Computed values

HfPdAuGa [F-43m] / vdW-DF2 / volume 19.0 Å³/atom
Au2MoTa [Cmmm], on the lattice of TaMoIr2 / HSE06 hybrid DFT / density of states within about 0.2 eV of the Fermi level 0.670 states/eV per atom / mean Fermi velocity 4.487 10⁵ m/s
Hf3S3SeTe2 [P31m], +2.25% shear strain between [11-20] and [0001] / rVV10 / lowest optical phonon at the zone centre (negative if imaginary) 57.14 cm⁻¹
Y4AsP2Se [P2/m] / DFT (PBEsol) / volume 22.7 Å³/atom
Ga5Ti3 [Pmmm] / HSE06 hybrid DFT / volume 15.5 Å³/atom
orthorhombic copper germanium selenide, +1% biaxial strain in the (010) plane, other dimensions held / r2SCAN meta-GGA / density of states within about 0.2 eV of the Fermi level 0.141 states/eV per atom / energy relative to the unstrained cell 2.099 meV/atom / mean in-plane stress, positive in tension 1.516 GPa
Sr2Ga2Al2TeS7 [Cm] / r2SCAN meta-GGA / volume 25.0 Å³/atom
Zn5S2Te3 [Imm2] / r2SCAN meta-GGA / lowest optical phonon at the zone centre (negative if imaginary) 47.45 cm⁻¹ / mean lattice thermal conductivity at 300 K 8.429 W/(m K) / mean lattice thermal conductivity at 300 K with a single isotope of each element 8.683 W/(m K)
VHfN2 [Pmmn], on the lattice of HfTiN2 / r²SCAN+SOC / density of states within about 0.2 eV of the Fermi level 0.554 states/eV per atom
Cu2CaSi [R-3m] / DFT (PBEsol) / resistivity times mean free path, ρλ (mean over directions) 13.78 10⁻¹⁶ Ω m² / resistivity times mean free path, ρλ (in the basal plane) 11.15 10⁻¹⁶ Ω m² / resistivity times mean free path, ρλ (along c) 26.07 10⁻¹⁶ Ω m² / Poisson's ratio (Hill average) 0.272 / longitudinal speed of sound in a polycrystal 5.232 km/s / transverse speed of sound in a polycrystal 2.926 km/s
Pd2BaP2 [I4/mmm] / rSCAN / density of states within about 0.2 eV of the Fermi level 0.635 states/eV per atom
AuSr2 [Pnnm] / HSE06 hybrid DFT / volume 42.6 Å³/atom